Formula; Case; Theory; Remark; Phonon-scattering resonance frequency f_res [THz]
4H-SiC; Sr-for-Si substitution, 4H polytype, quasi-cubic (k) Si site, charge -2; PBEsol (partly with r²SCAN force constants) + T-matrix; "not checked against measurements; the defect's scattering is probably a little low; a weak resonance can come from the cell's size; from a small supercell, whose images affect the defect strongly"; 3.0